First-principles data

BiSbSeTe₂, 2D slab / PBE (remark: doubtful) / electron affinity 4.57 eV
rhombohedral ordered AlP₀.₅As₀.₅ (R3m, #160), (112̄0) surface, 5.9-Å-thick slab / PBEsol / electron affinity 5.20 eV
CuPt-ordered InGaP2 (R3m), (11-20) surface, 4.1 Å film / PBEsol+D3(BJ) / electron affinity 3.71 eV
Ge3Si (P3m1), (11-20) surface, 7.9 Å film, hydrogen-capped / HSE06 / electron affinity 3.01 eV
CdZnTe2 (P3m1), (11-20) surface, 8.8 Å film / r²SCAN / electron affinity 3.41 eV
Tl2As2TiS6 (P-3), (10-10) surface, 5.7 Å film / PBE / electron affinity 3.92 eV
monoclinic ordered Hf₀.₅Zr₀.₅Se₂ (C2/m, #12), 2D slab, 2-layer-thick film / PBE0@PBE / electron affinity 4.49 eV
zinc-blende Si₀.₅Ge₀.₅, (110) surface, d_slab = 11.9 Å, hydrogen termination / PBEsol / electron affinity 3.55 eV
orthorhombic ZnGeN2 (Pna21), (100) surface, 5.5 Å film / HSE06@PBE / electron affinity 4.01 eV
SnSb2Te4 (R-3m), sheet, 2 layers / PBEsol / electron affinity 4.45 eV
TiCoBi (F-43m), (110) surface, 8.4 Å film / PBEsol / electron affinity 4.01 eV
orthorhombic In₃Al₂As₂Sb₃ (Imm2, #44), (100) surface, 8.9-Å-thick slab / PBE+D3(BJ) / electron affinity 3.99 eV
Mo₃Te₄Se₂, 2D slab / PBE0@PBE / electron affinity 3.12 eV
trigonal Al₆As₅P (P31m, #157), (101̄0) surface, 12.0-Å-thick slab / AM05 / electron affinity 3.82 eV
WMoS2Se2 (Cm), sheet, 1 layer / HSE06@PBE / electron affinity 3.34 eV
zinc-blende AlAs (F4̄3m, #216), (110) surface, 16.2-Å-thick slab / HSE06@PBE / electron affinity 4.05 eV [measured: AlAs (F-43m): electron affinity 3.5 eV (300 K)]
trigonal tin oxide (SnO₂) (P3₂21, #154), (0001) surface, 8.5-Å-thick slab / r²SCAN / electron affinity 5.67 eV [measured: SnO2 (P42/mnm): electron affinity 4.5 eV]
tetragonal ordered Sn₀.₅Si₀.₅O₂ (P4̄2₁m, #113), (100) surface, 6.7-Å-thick slab / HSE06@PBE / electron affinity 5.39 eV
monoclinic GeSi₂N₄ (P2₁/m, #11), (010) surface, 7.5-Å-thick slab / LAK / electron affinity 4.73 eV
pyrite-type MgF₂, (001) surface, 10.0-Å-thick slab / PBE0@PBE / electron affinity 2.05 eV
HfZrO4 (P21/m), (010) surface, 7.1 Å film / HSE06@PBE / electron affinity 1.43 eV
theta-Al₂O₃, (100) surface, 5.8-Å-thick slab / HSE06@PBE / electron affinity 2.39 eV [measured: Al2O3 (phase not stated): electron affinity 1.92 eV]
orthorhombic magnesium cobalt oxide (MgCoO₂) (Pmn2₁, #31), (100) surface, 4.9-Å-thick slab / PBE (remark: not the ground state) / electron affinity 3.59 eV
gallium telluride (GaTe), 2D slab / TPSS / electron affinity 3.46 eV
orthorhombic HfSiO₄ (Cmmm, #65), (010) surface, 6.5-Å-thick slab / PBE / electron affinity 5.54 eV
AlB2P3 (Cmc21), (110) surface, 10.3 Å film / LDA / electron affinity 4.36 eV
4H-SnS₂, 2D slab, 2-layer-thick film / HSE06@PBE / electron affinity 5.05 eV [measured: SnS2 (P-3m1): electron affinity 4.24 eV]
O3-type NaCrS2 (R-3m), (11-20) surface, 5.3 Å film / HSEsol (remark: doubtful: the cells may be in different spin or electronic states, so their differences needn't come from the stated change) / electron affinity 3.98 eV
trigonal ordered Sc₀.₅Ga₀.₅N (P3m1, #156), (112̄0) surface, 10.1-Å-thick slab / HSE06 / electron affinity 2.01 eV
CaPbS2 (R-3m), (11-20) surface, 8.1 Å film / PBEsol / electron affinity 2.62 eV
rhombohedral yttrium selenide (Y₂Se₃) (R3̄m, #166), 2D slab, 3-layer-thick film / PBE+D3(BJ) / electron affinity 4.74 eV
ScAlO3 perovskite (Pnma), (001) surface, 9.9 Å film / r²SCAN / electron affinity 2.60 eV